Calculated properties

Compound & Space group & Case & Functional & Remark & Result & observed \\
\hline
Zn5Se2Te3 & R3m, rhombohedral & - & PET-OMat-S (machine-learned potential) & - & incompressibility 46 GPa & - \\
Ge4SSe3 & Pmc21, orthorhombic & ε_[100] = -3%, uniaxial & LDA & doubtful & directional harmonic mean hole mass ⟨1/mh*⟩⁻¹ 0.376 m₀ & - \\
HfZrTi2Si4 & Pm, monoclinic & +3% uniaxial deformation along [010], cell otherwise fixed & GGA-PBEsol & - & calculated bandgap energy 0.00 eV & - \\
skutterudite LaOs4Sb12 & - & under 4 GPa pressure & GGA-PBE & - & mean atomic volume 23.7 Å3/atom & - \\
RbZn2BO3F2 & R32 & - & r²SCAN & - & mean atomic volume 16.1 Å3/atom & - \\
Hf3SnO8 & P-4m2, tetragonal & - & PBE0 & - & calculated direct gap Eg,dir 4.632 eV & - \\
4H-SiC & P63mc, hexagonal & -1% isotropic strain within the (11-20) plane & LDA & - & calculated direct gap Eg,dir 3.321 eV & unstrained SiC (3C, F-43m): smallest direct gap 6.0 eV (298 K) \\
TiSiO4 & I41md, tetragonal & under 3 GPa pressure & rigid-ion Morse (force field) & - & mean atomic volume 9.3 Å3/atom & - \\